Calculated properties

PET-OMat-S (machine-learned potential) run on trigonal Nb₂VAu₉ (P3̄m1) finished: bulk modulus B_0 = 145 GPa
SevenNet-0 (machine-learned potential) run on monoclinic SrSnNb₂O₈ (C2/m) finished: bulk modulus B_0 = 51 GPa
r2SCAN meta-GGA run on rhombohedral Cu₂Te₂Se (R3̄m) finished: bulk modulus B_0 = 68 GPa
PET-MAD-S 1.6 (machine-learned potential) run on tetragonal Ba₄H₄IBr₃ (I4mm) finished: bulk modulus B_0 = 29 GPa